DFT results

Task: estimate the r2SCAN on HSE06 geometries result for the titanium–carbon complex (Ti_Si–C_i) in 4H-silicon carbide (P6_3mc) (4H polytype, charge -1, spin 1/2, on the quasi-cubic site of Si, about Cs symmetry, nucleus: C with 1 C at 1.38 Å, 1 Si at 1.71 Å and 1 Ti at 1.91 Å, part of the defect and with the most spin) (remark: in a test radical the isotropic part was over 25% off the all-electron value).
Answer: ¹³C Fermi contact term a 84.7 MHz and ¹³C anisotropic hyperfine parameter b (A∥ = a + 2b) 47.9 MHz

Q: What does HSE give for Mg on C's site next to N on C's site in C (Fd-3m) (charge 0, spin 1/2, about Cs symmetry, nucleus: C with 4 C at 1.48 to 1.55 Å, 1.48 Å from the atom with the most spin)?
A: The ¹³C Fermi contact term a is -18.2 MHz, the ¹³C anisotropic hyperfine parameter b (A∥ = a + 2b) is 1.65 MHz, the net spin within the atom's Voronoi cell is 0.000 electrons, the s-orbital spin population in the atom's PAW sphere is -0.003 electrons and the integrated p spin density inside the atomic PAW sphere is -0.006 electrons.